Simulation summary

Crystal & Symmetry & System & Functional & Remark & Result \\
\hline
monoclinic ordered Sn$_{0.25}$Ge$_{1.75}$Te & #8 & - & r²SCAN+rVV10 & - & density of states within about 0.4 eV of the Fermi level 0.144 states/eV per atom; shear modulus (Hill average) 20.25 GPa; Young's modulus (Hill average) 51.16 GPa; highest zone-centre vibration of the computed cell 270.4 cm⁻¹; energy of mixing from Sn2Te and Ge2Te in the Cmcm structure 23.34 meV/atom; Poisson's ratio (Hill average) 0.263 \\
monoclinic ordered ZrTa$_{2}$MoSi$_{1.5}$Ge$_{0.5}$ & #5 & - & DFT (PBEsol) & - & density of states within about 0.4 eV of the Fermi level 0.690 states/eV per atom; energy of mixing from ZrTa2MoSi2 and ZrTa2MoGe2 in the Fmm2 structure 0.688 meV/atom \\
Hf5Ga2Sb & Fmmm & Sn substituting for Sb, 1 in 4 & DFT (PBEsol) & - & density of states within about 0.4 eV of the Fermi level 0.970 states/eV per atom \\
cubic Pt$_{7}$Cr & #225 & Fe-on-Pt substitution (next to 12 Pt), 3.57% Fe-doped & hybrid DFT (HSE06) & - & density of states within about 0.4 eV of the Fermi level 0.673 states/eV per atom; largest spin moment on one atom 3.927 μB \\
hexagonal Ni$_{7}$W & #187 & - & DFT (r2SCAN) & - & density of states within about 0.4 eV of the Fermi level 1.194 states/eV per atom \\
rhombohedral Mo$_{2}$V$_{3}$ & #166 & - & r²SCAN+SOC & - & density of states within about 0.4 eV of the Fermi level 0.920 states/eV per atom \\
rhombohedral GaPt$_{3}$Sc$_{4}$ & #166 & In-on-Ga substitution, substituted fraction x = 1/4 & hybrid DFT (HSE06) & - & density of states within about 0.4 eV of the Fermi level 0.433 states/eV per atom \\
tetragonal Al$_{4}$Mg$_{8}$Ba & #139 & neutral interstitial Ba, 52 atoms/cell & HISS & - & density of states within about 0.4 eV of the Fermi level 0.346 states/eV per atom \\
Hf2ZrNbS8 & P3m1 & As substituting for S (site 1 of 8), 1 in 24 & HSE12s & - & density of states within about 0.4 eV of the Fermi level 0.242 states/eV per atom \\
orthorhombic CoVAs & #62 & - & DFT (PBEsol) & - & density of states within about 0.4 eV of the Fermi level 0.913 states/eV per atom; spin polarisation near the Fermi level 20.55 %; largest spin moment on one atom 0.605 μB \\
Pt6Ir4AlCo & Amm2 & - & optB88-vdW & not the ground state & density of states within about 0.4 eV of the Fermi level 1.290 states/eV per atom; spin polarisation near the Fermi level -11.37 %; largest spin moment on one atom 1.697 μB \\
monoclinic AlAg$_{2}$ & #10 & Mg-on-Ag substitution (next to 10 Ag and 2 Al), substituted fraction x = 1/16 & DFT (r2SCAN) & - & density of states within about 0.4 eV of the Fermi level 0.246 states/eV per atom \\
orthorhombic W$_{3}$TiN$_{4}$ & #44 & neutral W vacancy (site 1 of 2), 32 atoms/cell & HSEsol & - & density of states within about 0.4 eV of the Fermi level 0.160 states/eV per atom \\
tetragonal Ir$_{6}$RuV & #123 & neutral vanadium-on-Ru antisite defect, 32 atoms/cell & hybrid DFT (HSE06) & - & density of states within about 0.4 eV of the Fermi level 0.630 states/eV per atom \\
tetragonal Sn$_{3}$In$_{5}$ & #123 & Pb-on-Sn substitution (site 1 of 2), 8.33% Pb-doped & vdW-DF & doubtful & density of states within about 0.4 eV of the Fermi level 0.465 states/eV per atom \\
monoclinic PtPd$_{7}$Zr$_{4}$Mg$_{4}$ & #8 & - & DFT (PBEsol) & - & density of states within about 0.4 eV of the Fermi level 0.613 states/eV per atom; energy of mixing from MgZrPd2 and MgZrPt2 in the P63/mmc structure -5.950 meV/atom \\